DFT results

With DFT-PBEsol, we obtain for Cs₂KNaOI₂ (Immm) (under biaxial strain of +1.2% in the (001) plane) an E(ε) − E(0) of 1.329 meV per atom and an average in-plane normal stress (+ tensile, − compressive) of 0.470 GPa.
Calculations on V₄Ni (C2/m) (under biaxial strain of +1.5% in the (001) plane) with PET-OMat-S (machine-learned potential) yield an E(ε) − E(0) of 4.042 meV per atom and an average in-plane normal stress (+ tensile, − compressive) of 3.438 GPa.
With DFT (LDA), we obtain for ordered ZnS₀.₄Se₀.₄Te₀.₂ (R3m) (+3% equibiaxial strain in (101̄0), other strain components zero) an E(ε) − E(0) of 19.00 meV per atom and an average in-plane normal stress (+ tensile, − compressive) of 4.372 GPa.
Calculations on CdInPS (R3m) (+2.4% uniaxial strain along [0001], other dimensions held) with DFT-PBEsol yield an E(ε) − E(0) of 4.053 meV per atom and a σ (uniaxial, tension positive) of 2.605 GPa.
Calculations on ceria (CeO₂) (under biaxial strain of -0.8% in the (001) plane) with DFT (r2SCAN) yield an E(ε) − E(0) of 2.605 meV per atom and an average in-plane normal stress (+ tensile, − compressive) of -3.328 GPa.
With EAM (force field), we obtain for Ta₅Fe (P4/mmm) (under biaxial strain of +1.2% in the (100) plane) an E(ε) − E(0) of 2.476 meV per atom and an average in-plane normal stress (+ tensile, − compressive) of 2.001 GPa.
With N12, we obtain for In2AlBAs4 (Amm2) (+2.25% biaxial strain in the (001) plane) an E(ε) − E(0) of 6.943 meV per atom and an average in-plane normal stress (+ tensile, − compressive) of 2.209 GPa.
Calculations on gamma-CsPbI3 (Pnma) (-1.6% uniaxial strain along [100]) with r2SCAN+rVV10 yield an E(ε) − E(0) of 0.456 meV per atom and a σ (uniaxial, tension positive) of -0.208 GPa.
Calculations on alpha-Sn ([110] axis strained uniaxially by -1%) with PET-MAD-S 1.6 (machine-learned potential) yield an E(ε) − E(0) of 0.724 meV per atom and a σ (uniaxial, tension positive) of -0.574 GPa.
Calculations on NaLuRuH₆ (F4̄3m) (shear strain of +4.5% between the [110] and [001] directions) with AM05 yield an E(ε) − E(0) of 3.038 meV per atom and a shearing stress of 2.296 GPa.
With DFT-PBEsol, we obtain for ordered Cu₂ZnSiSe₂.₅S₁.₅ (P1) (shear strain of +4.5% between the [001] and [100] directions) an E(ε) − E(0) of 3.412 meV per atom and a shearing stress of 1.244 GPa.
Calculations on Y₂CoRu₃P₄ (C222) (under biaxial strain of +1% in the (001) plane) with PET-OMat-S (machine-learned potential) yield an E(ε) − E(0) of 2.888 meV per atom and an average in-plane normal stress (+ tensile, − compressive) of 2.855 GPa.
With DFT-PBEsol, we obtain for Rb₂TiCl₄Br₂ (I4/mmm) (under biaxial strain of +0.8% in the (001) plane) an E(ε) − E(0) of 0.218 meV per atom and an average in-plane normal stress (+ tensile, − compressive) of 0.149 GPa.
With optB88-vdW, we obtain for ZnSnSb2 (I-42d) (+1.5% biaxial strain in the (110) plane, other dimensions held) an E(ε) − E(0) of 4.262 meV per atom and an average in-plane normal stress (+ tensile, − compressive) of 1.397 GPa.
With SevenNet-l3i5 (machine-learned potential), we obtain for kesterite Cu₂ZnSnS₄ ([001] axis strained uniaxially by +3%) an E(ε) − E(0) of 2.265 meV per atom and a σ (uniaxial, tension positive) of 1.221 GPa.
With DFT (r2SCAN), we obtain for Ba2Cu3AgO4 (C2/m) (-1% uniaxial strain along [010]) an E(ε) − E(0) of 0.439 meV per atom and a σ (uniaxial, tension positive) of -0.833 GPa.
With DFT-PBEsol, we obtain for sphalerite-type CdSe ([110] axis strained uniaxially by +1.5%) an E(ε) − E(0) of 0.855 meV per atom and a σ (uniaxial, tension positive) of 0.651 GPa.
With DFT-PBEsol, we obtain for ordered Sc₀.₂₅Ga₀.₅Al₀.₂₅N (Amm2) ([100] axis strained uniaxially by -0.75%) an E(ε) − E(0) of 0.573 meV per atom and a σ (uniaxial, tension positive) of -1.819 GPa.
Calculations on ScGaZnO4 (R3m) (+0.75% biaxial strain in the (0001) plane) with MS-PBEl yield an E(ε) − E(0) of 0.894 meV per atom and an average in-plane normal stress (+ tensile, − compressive) of 1.988 GPa.
With MEAM (force field), we obtain for hcp Ir (+3.6% equibiaxial strain in (112̄0), other strain components zero) an E(ε) − E(0) of 90.70 meV per atom and an average in-plane normal stress (+ tensile, − compressive) of 25.85 GPa.
With MACE-MPA-0 (machine-learned potential), we obtain for BaCuSn₃ (I4mm) (under biaxial strain of +0.5% in the (100) plane) an E(ε) − E(0) of 0.217 meV per atom and an average in-plane normal stress (+ tensile, − compressive) of 0.250 GPa.
Calculations on wurtzite SiC (shear strain of +2.4% between the [112̄0] and [11̄00] directions) with DFT-PBEsol yield an E(ε) − E(0) of 3.653 meV per atom and a shearing stress of 4.717 GPa.
With r2SCAN+D3(BJ), we obtain for YSF (Pnma) (under biaxial strain of -3% in the (001) plane) an E(ε) − E(0) of 14.53 meV per atom and an average in-plane normal stress (+ tensile, − compressive) of -4.085 GPa.
With hybrid DFT (HSE06), we obtain for ordered In₀.₆Ga₀.₄As₀.₈Sb₀.₂ (R3m) (under biaxial strain of +2% in the (0001) plane) an E(ε) − E(0) of 7.897 meV per atom and an average in-plane normal stress (+ tensile, − compressive) of 2.226 GPa.
With r2SCAN+D3(BJ), we obtain for CdI2-type HfS₂ (under uniaxial strain of +1.5% in the [112̄0] direction, other dimensions fixed) an E(ε) − E(0) of 2.205 meV per atom and a σ (uniaxial, tension positive) of 2.238 GPa.
Calculations on Sc2Se2Te (Immm) (+1% biaxial strain in the (100) plane) with DFT (r2SCAN) yield an E(ε) − E(0) of 1.675 meV per atom and an average in-plane normal stress (+ tensile, − compressive) of 1.054 GPa.
With PET-OMat-S (machine-learned potential), we obtain for L12 CrPt₃ (Pm3̄m) (+2.25% equibiaxial strain in (110), other strain components zero) an E(ε) − E(0) of 21.00 meV per atom and an average in-plane normal stress (+ tensile, − compressive) of 9.348 GPa.
Calculations on ordered Mg₀.₂₅Zn₀.₇₅S₀.₅Te₀.₅ (C2) ([100] axis strained uniaxially by +1.6%) with DFT-PBEsol yield an E(ε) − E(0) of 1.029 meV per atom and a σ (uniaxial, tension positive) of 0.860 GPa.
Calculations on wurtzite BeO (P6₃mc) (shear strain of +3.6% between the [0001] and [11̄00] directions) with Tersoff (force field) yield an E(ε) − E(0) of 4.895 meV per atom and a shearing stress of 5.817 GPa.
With SevenNet-0 (machine-learned potential), we obtain for La2GaAl2Ge (P-6m2) (+1% biaxial strain in the (0001) plane, other dimensions held) an E(ε) − E(0) of 2.555 meV per atom and an average in-plane normal stress (+ tensile, − compressive) of 1.633 GPa.
Calculations on Rh₂In₃ (P3̄m1) ([0001] axis strained uniaxially by -2.4%) with PET-OMat-S (machine-learned potential) yield an E(ε) − E(0) of 5.837 meV per atom and a σ (uniaxial, tension positive) of -4.206 GPa.
Calculations on AlN (F-43m) (+2% biaxial strain in the (001) plane) with DFT (r2SCAN) yield an E(ε) − E(0) of 7.104 meV per atom and an average in-plane normal stress (+ tensile, − compressive) of 5.513 GPa.